{"compound": "RuRhGa2", "space_group": "Fm-3m, No. 225", "method": "MS2", "density of states within about 0.2 eV of the Fermi level [states/eV per atom]": 0.268, "mean Fermi velocity [10⁵ m/s]": 8.417}
{"compound": "zirconium germanate", "space_group": "Cmmm, No. 65", "method": "DFT-PBEsol", "remark": "doubtful", "hole mass (harmonic mean over directions) [m_e]": 1.697}
{"compound": "HgZnSSe", "space_group": "R3m, No. 160", "system": "biaxial ε_∥ = +2%, (0001) plane", "method": "CHGNet 0.3.0 (machine-learned potential)", "volume [Å³/atom]": 25.3}
{"compound": "Pd2AuAg", "space_group": "Pmm2, No. 25", "method": "SevenNet-0 (machine-learned potential)", "bulk modulus [GPa]": 126}
{"compound": "NaLiTaNbO6", "space_group": "R3, No. 146", "method": "DFT (LDA)", "mean electron effective mass [m_e]": 1.31}
{"compound": "Cs2Mn2Pb2O7", "space_group": "P-3m1, No. 164", "method": "DFT (r2SCAN)", "largest spin moment on one atom [μB]": 2.860}
{"compound": "SbAsNb2O8", "space_group": "P1, No. 1", "method": "DFT (LDA)", "hole mass (harmonic mean over directions) [m_e]": 0.954}
{"compound": "LuIn2Bi2As", "space_group": "P-6m2", "method": "r2SCAN+rVV10", "density of states within about 0.2 eV of the Fermi level [states/eV per atom]": 0.039}